First-principles data

Q: What does r2SCAN+rVV10//rev-vdW-DF2 give for dmap adsorbed on Al/Cu-terminated θ-CuAl2(101) (dmap: 1-dimethylamino-2-propoxide) (remark: the same calculation in rev-vdW-DF2 missed its lab check)?
A: The formation energy referenced to gas-phase CH₄, H₂O, NH₃ and H₂ is 2.83 eV.

Q: What does r2SCAN-D4//ωB97X-D3(BJ) give for the gas-phase dissociation SnH3(hmds) → SnH2(hmds) + H (hmds: bis(trimethylsilyl)amido) (remark: not checked against measurements)?
A: The D_0 is 2.97 eV.

Q: What does HSE06 hybrid DFT give for an O atom in an interstitial position near the boundary between orthorhombic Hf₀.₅Zr₀.₅O₂(100) and amorphous SiO₂ (1.6 Å into the orthorhombic Hf0.5Zr0.5O2 from interface 2, bonded to 2 Hf + 1 O + 1 Zr at charge +2, bonded to 1 Hf + 2 Zr at charge -2) (remark: one site in one model)?
A: The net spin polarization N↑ − N↓ in charge state +1 is 1 μ_B, the shortest bond distance from the O atom, to a neighboring O, charge state +1 is 1.310 angstrom, the q_IAO(O), charge state +1 is -0.12 e and the largest Hirshfeld atomic magnetic moment, on O, in charge state +1 is 0.58 μ_B.

Q: What does HSE06 (relaxed in HSE06) give for (O₂)_i in a-GaZnO (Ga:Zn = 2:1) (void-adjacent site where it sits as triplet O₂ in charge state 0, neither O bonded to a metal) (remark: a learned potential made the glass; not checked against measurements, and a related check on crystals missed; one site in one model)?
A: The trap depth Ec − Et (0/2-) is 1.08 eV, the trap depth Ec − Et (0/-) is 0.90 eV and the trap depth Ec − Et (-/2-) is 1.26 eV.

Task: estimate the r2SCAN meta-GGA result for an intact Si-O bond near the HfSiO₄/Si interface on the (001) face (0.1 Å into the Si from interface 1, the upper (001) face of Si against HfSiO4, total charge 0, reaction: among the atoms of Si-O + H2O, a step that breaks O-H and forms Si-O and O-H) (remark: one path at one site in one model; not checked against measurements).
Answer: energy difference between final and initial states, E_f − Ei 1.23 eV

Q: What does r2SCAN meta-GGA give for the tungsten interstitial in ZrSi₂ (Cmcm) (remark: not checked against measurements)?
A: The E_sol(W) vs. bulk W is 1.90 eV.

Q: What does G0W0@ωB97X-D3(BJ)//ωB97X-D3(BJ) give for gaseous CuO (name: copper monoxide) (remark: not checked against measurements)?
A: The negative of the energy of occupied level 7 relative to vacuum, counted from the highest, degenerate levels grouped is 11.4 eV, the negative of the energy of occupied level 8 relative to vacuum, counted from the highest, degenerate levels grouped is 11.9 eV, the negative of the energy of occupied level 9 relative to vacuum, counted from the highest, degenerate levels grouped is 11.9 eV, the negative of the energy of occupied level 10 relative to vacuum, counted from the highest, degenerate levels grouped is 12.2 eV, the negative of the energy of occupied level 11 relative to vacuum, counted from the highest, degenerate levels grouped is 12.6 eV and the negative of the energy of occupied level 12 relative to vacuum, counted from the highest, degenerate levels grouped is 13.1 eV.

Q: What does PBEsol ΔSCF on r2SCAN+rVV10 geometries give for a surface Si atom (bonded to 3 Si, and to Cl of the adsorbate; 0.3 Å below the adsorbate-free surface's top heavy atom; one of 2 alike) beside reacted WCl5 (split into Cl3W (on Si) and 2 × Cl (on Si)) on bare Si(100), with buckled dimers (p(2×2)) (coverage 0.85 per nm²) (remark: its lab check passed, but had no case like this; other products may be lower)?
A: The binding energy Eb of the silicon 2p3/2 level with respect to the vacuum level of the surface without adsorbates (calibrated to one measured line) is 105.14 eV and the Si 2p3/2 binding energy shift relative to the substrate peak is 0.80 eV.

Task: estimate the rev-vdW-DF2 result for solid Cr(thd)2(bipy) (molecular crystal, space group Pbcn, 4 formula units per primitive cell) (remark: this method missed its lab check on differences between like compounds; this functional's sublimation energies depend on the pseudopotentials).
Answer: electronic sublimation energy (no vibrational corrections) 167.2 kJ/mol, enthalpy of sublimation at 298 K, estimated as the static sublimation energy minus 2RT 162.3 kJ/mol, ΔE (crystal → unrelaxed gas-phase molecules) 177.8 kJ/mol and monomer relaxation energy E(optimized) − E(crystal geometry) -10.6 kJ/mol

Task: estimate the optB88-vdW//rev-vdW-DF2 result for the reaction Al(dmap)I2* → Al(dmap)I* + I* on Al-terminated NiAl(100) (dmap: 1-dimethylamino-2-propoxide) (remark: the same calculation in rev-vdW-DF2 missed its lab check; no saddle, as the path falls straight to the products).
Answer: barrier along the proposed path, relative to the adsorbed reactant 0.12 eV and highest energy on the proposed pathway, relative to the vapor-phase reactant -2.95 eV

Q: What does optB86b-vdW on r2SCAN geometries give for cobalt at the rhodium position in RhAl (Pm-3m)?
A: The magnetic moment on the Co atom is 0 μ_B.

Q: What does HSE06 (partly with r2SCAN force constants) + T-matrix and Boltzmann transport give for the aluminum interstitial in B1 MgO (q = +1, n_def = 1 × 10²⁰ cm⁻³, no scattering by free carriers) (remark: the same calculation in r2SCAN missed its lab check on dopants that give free carriers; the defect's scattering is probably a little low)?
A: The κph at room temperature for a 20 nm phonon-boundary scattering length is 12.9 W/mK, the κph at room temperature for a 100 nm phonon-boundary scattering length is 17.9 W/mK and the κph at room temperature for a 1000 nm phonon-boundary scattering length is 23.2 W/mK.

Task: estimate the r2SCAN+rVV10 result for BaO in the rock-salt structure with Ca occupying 4 of the 16 Ba sites in the cell (SQS, no configurational averaging, zero stress, space group: P1, pseudocubic axes: a ≤ b ≤ c) (remark: not checked against measurements).
Answer: lattice parameter along the a axis 5.328 angstrom, lattice parameter b 5.370 angstrom, c lattice parameter 5.381 angstrom, volume per formula unit 38.48 Å^3 and maximum lattice angle deviation from 90° 0.4 °

Q: What does GGA-PBEsol give for the band of the rock of CH3 bonded to N (the highest in wavenumber of 3 such; one mode per cell) at the reacting site before the step NMe2* → MeN=CH2* + H* (earlier: NMe2 is adsorbed alone) on pristine Ru(0001) (slab model with a cell area of 1.0 nm²) (remark: not checked against measurements)?
A: The surface-normal component of the infrared intensity per cell is 3.3 km/mol.

Task: estimate the r2SCAN meta-GGA result for ScN (Fm-3m) (pure shear stress on the (111) plane in the [11-2] direction) (remark: past the first instability in r2SCAN).
Answer: shear force per unit deformed area at 31.5% shear strain 39.8 GPa, shear force per unit deformed area at 35% shear strain 41.4 GPa, shear force per unit deformed area at 38.5% shear strain 42.1 GPa, shear force per unit deformed area at 42% shear strain 42.7 GPa, shear force per unit deformed area at 45.5% shear strain 42.4 GPa and shear force per unit deformed area at 49% shear strain 41.8 GPa

Task: estimate the HSE06 on r2SCAN geometries result for ZnSe (F-43m) with Na replacing 3.12% of the Zn atoms (6.9×10²⁰ cm⁻³) (regularly spaced neutral dopants, constrained to the pristine r2SCAN cell, no SO coupling) (remark: not checked against measurements).
Answer: valence-band shift ΔEv relative to the undoped crystal, aligned at the host cores 0.094 eV, retained spectral weight at the valence band maximum (VBM) 93 %, Na share of the VB edge 0.1 %, EC(doped) − EC(undoped) with the host cores aligned 0.104 eV, spectral weight retained by the conduction band edge 96 % and CBM weight on Na 0.2 %

Task: estimate the r2SCAN+rVV10 result for the removal of one surface atom as IrF3(g) on Ir(111)-(2×2)-O (0.25 ML O in fcc hollows) with 11.8 F per nm² adsorbed (in-plane supercell area: 1.02 nm2) (remark: not checked against measurements; a rebuilt layer, which a real surface needn't reach; an upper bound; r2SCAN+rVV10's magnetism here may be an artefact).
Answer: removal energy at the easiest site found, with any ligands taken from the surface 3.85 eV

Q: What does rev-vdW-DF2 give for a single Zn adatom on clean InP(110) (remark: the same calculation in r2SCAN+rVV10 missed its lab check on metal adatoms; the adatom is metastable, as it's lower once it enters or rearranges the surface)?
A: The ΔE_ads from the free atom (negative = exothermic) is -0.750 eV.

Task: estimate the r2SCAN+rVV10//rev-vdW-DF2 result for SiCl₂CH₃(a) → CH₃(a) + SiCl₂(a), CoSi₂(110), Co/Si termination (remark: not checked against measurements).
Answer: energy of reaction with all species adsorbed separately 0.31 eV

Q: What does r2SCAN meta-GGA give for an O atom (bonded to 1 In and 2 Ga; to 2 In and 2 Ga without the defect; 3.30 Å from the defect) at an O vacancy (charge 0; the missing O was bonded to 1 In and 2 Ga; nearest metals Ga at 1.4 Å, Ga at 1.5 Å, In at 3.3 Å, In at 3.4 Å and Ga at 3.5 Å) in a-InGaZnO (In:Ga:Zn = 1:2:1) (remark: such values missed their lab check; a learned potential made the glass; includes a lasting rearrangement of the glass)?
A: The ¹⁷O quadrupole coupling C_Q (eQV_zz/h) is 5.04 MHz and the η (EFG) is 0.79.

Task: estimate the LAK on r2SCAN geometries result for an O atom (bonded to 1 Ga and 2 Zn at 1.79 to 2.01 Å) in amorphous Ga-Zn oxide (Ga:Zn = 1:1) (defect-free, quenched sample 6) (remark: such values missed their lab check; a learned potential made the glass; the sign means little, as η is near 1).
Answer: ¹⁷O quadrupole coupling C_Q (eQV_zz/h) 4.37 MHz

Q: What does r2SCAN+rVV10 give for polar orthorhombic (Pca21) HfO2 with uncompensated vacancies on 3.12% of the O sites ((001) film at +2% biaxial strain, Hf32O62 cell, uniform polarization reversal with oxygen crossing the cation planes, through Pbcm)?
A: The average displacement of the anions with respect to the cations is 0.710 angstrom and the effective anion charge averaged over the switching path is -2.11 e.

Q: What does r2SCAN-D4//ωB97X-D3(BJ) give for the reactant-side complex (gas-phase protolysis, BBr₃ + PH₃ → BBr₂PH₂ + HBr) (singlet state) (remark: not checked against measurements)?
A: The enthalpy relative to the separated reactants at 298 K is -47.2 kJ/mol.

Task: estimate the r2SCAN with a full core hole result for an O atom (of a hydroxyl; neighbours In at 2.18 Å (which has 6 O), In at 2.19 Å (5 O), In at 2.32 Å (6 O); H at 0.983 Å; 0.98 Å from the defect) at interstitial H (charge +1; as a hydroxyl; nearest metals Zn at 2.3 Å, In at 2.4 Å, In at 2.4 Å, In at 2.6 Å and In at 3.7 Å) in amorphous InZnO_x (In/Zn = 5/1) (broadening width 1 eV, energies corrected to reproduce the experimental peak in ZnO) (remark: not checked against measurements; a learned potential made the glass).
Answer: peak absorption cross section at the oxygen K edge (1st peak out of 2) 1.11 Mb and σ_peak (O K-edge, 2nd of 2 peaks) 1.04 Mb